r2SCAN meta-GGA run on Ag2PtF6 (space group P42/mnm) finished: avg. Bader vol. (Ag) = 20.1 Å^3, avg. Bader vol. (Pt) = 12.7 Å^3, avg. Bader vol. (F) = 14.5 Å^3
r2SCAN meta-GGA run on Hf5Al3C (space group P63/mcm, #193) finished: avg. Bader vol. (Hf) = 16.3 Å^3, avg. Bader vol. (Al) = 22.4 Å^3, avg. Bader vol. (C) = 13.5 Å^3
r2SCAN+rVV10 run on Ba6PN2I3 (space group C2/m, #12) finished: avg. Bader vol. (Ba) = 28.7 Å^3, avg. Bader vol. (P) = 41.1 Å^3, avg. Bader vol. (N) = 22.9 Å^3, avg. Bader vol. (I) = 49.2 Å^3
r2SCAN meta-GGA run on K2CaTa2O7 (space group I4/mmm) finished: avg. Bader vol. (K) = 19.0 Å^3, avg. Bader vol. (Ca) = 12.4 Å^3, avg. Bader vol. (Ta) = 8.9 Å^3, avg. Bader vol. (O) = 14.5 Å^3
r2SCAN+rVV10 run on CsKLiCl3 (space group Cmcm) finished: avg. Bader vol. (Cs) = 39.7 Å^3, avg. Bader vol. (K) = 20.3 Å^3, avg. Bader vol. (Li) = 3.8 Å^3, avg. Bader vol. (Cl) = 38.8 Å^3
r2SCAN meta-GGA run on Ba3Ag5 (space group Cmcm, #63) finished: avg. Bader vol. (Ba) = 30.7 Å^3, avg. Bader vol. (Ag) = 32.0 Å^3
r2SCAN meta-GGA run on Ti4NbRu3 (space group Pmmm, #47) finished: avg. Bader vol. (Ti) = 9.8 Å^3, avg. Bader vol. (Nb) = 18.9 Å^3, avg. Bader vol. (Ru) = 20.7 Å^3
r2SCAN meta-GGA run on VW4Mo (space group C2/m, #12) finished: avg. Bader vol. (V) = 10.2 Å^3, avg. Bader vol. (W) = 16.8 Å^3, avg. Bader vol. (Mo) = 14.9 Å^3
r2SCAN meta-GGA run on CaCu3Ga2 (space group Cmcm, #63) finished: avg. Bader vol. (Ca) = 14.7 Å^3, avg. Bader vol. (Cu) = 17.1 Å^3, avg. Bader vol. (Ga) = 17.0 Å^3
r2SCAN meta-GGA run on Ti2Nb3Mo4 (space group P-3m1, #164) finished: avg. Bader vol. (Ti) = 10.5 Å^3, avg. Bader vol. (Nb) = 16.3 Å^3, avg. Bader vol. (Mo) = 19.5 Å^3
r2SCAN meta-GGA run on TiCuZnIn (space group Pmmm, #47) finished: avg. Bader vol. (Ti) = 11.6 Å^3, avg. Bader vol. (Cu) = 16.1 Å^3, avg. Bader vol. (Zn) = 16.2 Å^3, avg. Bader vol. (In) = 20.0 Å^3
r2SCAN meta-GGA run on Cu2Au3Ge (space group P4/mmm, #123) finished: avg. Bader vol. (Cu) = 10.9 Å^3, avg. Bader vol. (Au) = 18.7 Å^3, avg. Bader vol. (Ge) = 16.7 Å^3
r2SCAN meta-GGA run on Pt5Ag3 (space group C2/m, #12) finished: avg. Bader vol. (Pt) = 16.5 Å^3, avg. Bader vol. (Ag) = 14.8 Å^3
r2SCAN meta-GGA run on TiTcBe4 (space group F-43m, #216) finished: avg. Bader vol. (Ti) = 9.4 Å^3, avg. Bader vol. (Tc) = 23.8 Å^3, avg. Bader vol. (Be) = 6.4 Å^3
r2SCAN meta-GGA run on BaCaZn4 (space group Immm) finished: avg. Bader vol. (Ba) = 27.9 Å^3, avg. Bader vol. (Ca) = 16.1 Å^3, avg. Bader vol. (Zn) = 26.4 Å^3
r2SCAN meta-GGA run on Pt4GaAl3 (space group R3, #146) finished: avg. Bader vol. (Pt) = 22.7 Å^3, avg. Bader vol. (Ga) = 10.9 Å^3, avg. Bader vol. (Al) = 5.0 Å^3
r2SCAN meta-GGA run on BiCmO3 (space group C2/m, #12) finished: avg. Bader vol. (Bi) = 19.7 Å^3, Bader basin volume averaged over Cm sites = 17.1 Å^3, avg. Bader vol. (O) = 13.9 Å^3
r2SCAN meta-GGA run on SrAg2InGa (space group Imm2, #44) finished: avg. Bader vol. (Sr) = 20.4 Å^3, avg. Bader vol. (Ag) = 25.1 Å^3, avg. Bader vol. (In) = 25.3 Å^3, avg. Bader vol. (Ga) = 22.2 Å^3
r2SCAN+rVV10 run on Tl2BiInCl6 (space group R3) finished: avg. Bader vol. (Tl) = 33.1 Å^3, avg. Bader vol. (Bi) = 21.1 Å^3, avg. Bader vol. (In) = 28.4 Å^3, avg. Bader vol. (Cl) = 31.6 Å^3
r2SCAN+rVV10 run on RbTl2In3Br6 (space group C2/m, #12) finished: avg. Bader vol. (Rb) = 28.6 Å^3, avg. Bader vol. (Tl) = 33.2 Å^3, avg. Bader vol. (In) = 32.1 Å^3, avg. Bader vol. (Br) = 40.6 Å^3
r2SCAN meta-GGA run on Sr5Ag4In (space group P4/mmm, #123) finished: avg. Bader vol. (Sr) = 21.6 Å^3, avg. Bader vol. (Ag) = 38.0 Å^3, avg. Bader vol. (In) = 44.3 Å^3
r2SCAN meta-GGA run on Zr3FeGe2 (space group Pnma, #62) finished: avg. Bader vol. (Zr) = 16.1 Å^3, avg. Bader vol. (Fe) = 16.1 Å^3, avg. Bader vol. (Ge) = 23.5 Å^3
r2SCAN+rVV10 run on FrPtSb (space group P21/c, #14) finished: avg. Bader vol. (Fr) = 41.4 Å^3, avg. Bader vol. (Pt) = 29.9 Å^3, avg. Bader vol. (Sb) = 33.4 Å^3
r2SCAN meta-GGA run on Sr2Rh5Cu12 (space group R-3m, #166) finished: avg. Bader vol. (Sr) = 17.1 Å^3, avg. Bader vol. (Rh) = 16.3 Å^3, avg. Bader vol. (Cu) = 13.8 Å^3